## PdCo3SiGe3(010) surface [#8], 8.9 Å film
PBEsol results
mean density of states in a window of roughly ±0.2 eV centred on E_F: 0.645 states/eV per atom

## VCo4Al5 [P4/mmm], (101) surface, 5.5 Å film
r2SCAN results
mean density of states in a window of roughly ±0.2 eV centred on E_F: 0.396 states/eV per atom
spin polarization near E_F: 4.80 %
maximum site-projected spin moment: 1.785 Bohr magnetons

## Ti3Ga(111) surface [#221], 13.7 Å film
HISS results
mean density of states in a window of roughly ±0.2 eV centred on E_F: 0.839 states/eV per atom

## LuAuIn(10-10) surface [#189], 6.7 Å film
HSE06 results
remark: doubtful
mean density of states in a window of roughly ±0.2 eV centred on E_F: 0.504 states/eV per atom

## LaAg3In2(10-10) surface [#194], 4.1 Å film
r2SCAN results
mean density of states in a window of roughly ±0.2 eV centred on E_F: 0.732 states/eV per atom

## NiPtBi2 [P-3m1]
mBEEF results
mean density of states in a window of roughly ±0.2 eV centred on E_F: 0.538 states/eV per atom
mean Fermi velocity ⟨v_F⟩: 7.498 10⁵ m/s

## YScMn2CSi2(010) surface [#8], 5.5 Å film
PBEsol results
mean density of states in a window of roughly ±0.2 eV centred on E_F: 0.699 states/eV per atom
spin polarization near E_F: 4.42 %
maximum site-projected spin moment: 1.951 Bohr magnetons

## Ti3VAl2N2 [#156]
MS1 results
mean density of states in a window of roughly ±0.2 eV centred on E_F: 0.511 states/eV per atom

## VW2Ge3Si3(110) surface [#107], 9.1 Å film
PBEsol results
mean density of states in a window of roughly ±0.2 eV centred on E_F: 0.700 states/eV per atom

## Sc2Pt2Ga3Al(010) surface [#8], 6.3 Å film
optB88-vdW results
mean density of states in a window of roughly ±0.2 eV centred on E_F: 0.735 states/eV per atom

## MgSc2Hf [#166]
TM results
mean density of states in a window of roughly ±0.2 eV centred on E_F: 1.298 states/eV per atom
mean Fermi velocity ⟨v_F⟩: 1.837 10⁵ m/s

## LuRe2(10-10) surface [#194], 9.2 Å film
r2SCAN results
mean density of states in a window of roughly ±0.2 eV centred on E_F: 0.572 states/eV per atom

## BaPt2GeBi(010) surface [#11], 4.7 Å film
r2SCAN results
mean density of states in a window of roughly ±0.2 eV centred on E_F: 0.549 states/eV per atom

## Zr4NiZn3 [P4/mmm]
r2SCAN results
mean density of states in a window of roughly ±0.2 eV centred on E_F: 0.802 states/eV per atom

## L21 ErCu2In
HISS results
mean density of states in a window of roughly ±0.2 eV centred on E_F: 0.245 states/eV per atom
spin polarization near E_F: -4.05 %
maximum site-projected spin moment: 3.029 Bohr magnetons

## CrAl(110) surface [#74], 11.0 Å film
TASK results
remark: doubtful
mean density of states in a window of roughly ±0.2 eV centred on E_F: 0.464 states/eV per atom
spin polarization near E_F: 16.99 %
maximum site-projected spin moment: 3.924 Bohr magnetons

## TaNbN2(10-10) surface [#189], 14.6 Å film
r2SCAN+SOC results
mean density of states in a window of roughly ±0.2 eV centred on E_F: 0.296 states/eV per atom

## Ta2Rh2In(101) surface [#139], 9.3 Å film
HISS results
mean density of states in a window of roughly ±0.2 eV centred on E_F: 0.525 states/eV per atom

## La3Al2Sn2 [#71]
r2SCAN results
mean density of states in a window of roughly ±0.2 eV centred on E_F: 0.875 states/eV per atom

## NiAuSnBi(11-20) surface [#156], 8.4 Å film
HISS results
mean density of states in a window of roughly ±0.2 eV centred on E_F: 0.445 states/eV per atom

## CaRuB [P4/nmm], (100) surface, 9.9 Å film
HSE06 results
mean density of states in a window of roughly ±0.2 eV centred on E_F: 0.378 states/eV per atom

## Pt5NiGeSi2(010) surface [#38], 17.3 Å film
r2SCAN results
mean density of states in a window of roughly ±0.2 eV centred on E_F: 0.237 states/eV per atom

## VHf3NbC5(010) surface [#44], 6.7 Å film
PBEsol results
mean density of states in a window of roughly ±0.2 eV centred on E_F: 0.280 states/eV per atom

## Zn2InAl2 [I4/mmm], (100) surface, 4.0 Å film
LDA results
remark: doubtful
mean density of states in a window of roughly ±0.2 eV centred on E_F: 0.584 states/eV per atom

## TiTe4(110) surface [#124], 13.7 Å film
WC results
mean density of states in a window of roughly ±0.2 eV centred on E_F: 0.349 states/eV per atom

## Y2CoZn(110) surface [#225], 7.2 Å film
HSE06 results
mean density of states in a window of roughly ±0.2 eV centred on E_F: 0.696 states/eV per atom

## LaPt, film, in (110) orientation,, about 13 Å thick, with Sc for the outermost La
PBEsol+U results
mean density of states in a window of roughly ±0.2 eV centred on E_F: 0.574 states/eV per atom

## GaAlBi2 [R3m]
r2SCAN results
mean density of states in a window of roughly ±0.2 eV centred on E_F: 0.026 states/eV per atom

## CaRu2GeAs(100) surface [#107], 8.4 Å film
PBEsol results
mean density of states in a window of roughly ±0.2 eV centred on E_F: 0.827 states/eV per atom

## YCuSi(11-20) surface [#187], 16.3 Å film
TM results
mean density of states in a window of roughly ±0.2 eV centred on E_F: 0.570 states/eV per atom

## Co3Ni(100) surface [#59], 6.0 Å film
mBEEF results
mean density of states in a window of roughly ±0.2 eV centred on E_F: 0.570 states/eV per atom
spin polarization near E_F: -55.96 %
maximum site-projected spin moment: 1.915 Bohr magnetons

## Hf2TiGe2(100) surface [#127], 10.3 Å film
HSE06 results
mean density of states in a window of roughly ±0.2 eV centred on E_F: 0.623 states/eV per atom